Simulation summary

[harmonic transition-state theory on RPBE//rev-vdW-DF2] the reaction NH2NH* → NH2N* + H* on Ru(10-11): base-10 logarithm of the forward reaction rate constant in s⁻¹ at 200 °C = 3.3, base-10 logarithm of the forward reaction rate constant in s⁻¹ at 300 °C = 5.3, base-10 logarithm of the forward reaction rate constant in s⁻¹ at 400 °C = 6.6, log10 k_b (s⁻¹ per site, unit coverages) at 300 °C = 1.7
[HSE06 on r²SCAN+rVV10 geometries] Y-doped rocksalt Al0.75Sc0.25N with 4.17% of the cation sites substituted, zero stress, one Al34Sc12Y2N48 special quasirandom structure (SQS) (remark: the same calculation in r2SCAN+rVV10 missed its lab check): total energy difference with respect to the wurtzite phase = 195.8 meV per formula unit
[LDA] manganese-doped ZrO2 in the polar Pca2_1 phase, Mn on 3.12% of cation sites with compensating V_O on 1.56% of O sites, zero stress, one Zr31MnO63 special quasirandom structure (SQS) (remark: not checked against measurements): a-axis lattice parameter = 5.206 Å, lattice constant b = 5.013 Å, c lattice parameter = 5.042 Å
[harmonic transition-state theory on r²SCAN+rVV10//rev-vdW-DF2] Co(CH2CCH2)* → Co* + CH2CCH2* on the Co(0001) surface (remark: the same calculation in rev-vdW-DF2 missed its lab check on barriers; the program warned about an electronic state): base-10 logarithm of the forward reaction rate constant in s⁻¹ at 200 °C = 5.4, base-10 logarithm of the forward reaction rate constant in s⁻¹ at 300 °C = 6.7, base-10 logarithm of the forward reaction rate constant in s⁻¹ at 400 °C = 7.7, log10 k_b (s⁻¹ per site, unit coverages) at 300 °C = 11.5
[RPBE//r²SCAN+rVV10] Si(100)(2×1)-Cl, one Cl atop each dimer atom, etch step (*Si)2SiCl2 → the surface without it + SiCl2(g) (SiCl2 leaving; once the site has reacted with 1 Cl2), 1.18 nm² surface cell (remark: not checked against measurements; includes the strain of a crowded layer): ΔE_r for forming the adsorbed products, before they desorb = -0.09 eV
[r²SCAN+rVV10] wurtzite-structure ZnO, (0001) thin film under +3% biaxial strain: ECN of Zn = 4.0, mean bond length around Zn = 1.988 Å, ECN of O = 4.0, mean bond length around O = 1.988 Å
[DD-PBE0 on r²SCAN+rVV10 geometries] Ruddlesden-Popper Sr2TiO4 with 1 K for Sr and 1 Ta for Ti in 4 formula units, lowest arrangement found, stress-free, space group Pmm2 (remark: not checked against measurements): theoretical E_gap = 3.78 eV
[r²SCAN ΔSCF] quartz (silicon(IV) oxide) (P3_221), O vacancy (V_O), charge +2, atom: Si with 3 O at 1.54 to 1.56 Å, 2.2 Å from the defect (remark: such values missed their lab check; the frozen core may make Si's shifts 10 to 20% too large): E_B(Si 2p) − E_B(Si 2p, perfect crystal) = 3.06 eV, initial-state term of ΔE_B(Si 2p) (defective minus perfect crystal) = 3.05 eV, core-hole screening component of the silicon 2p XPS chemical shift vs. the defect-free crystal = 0.01 eV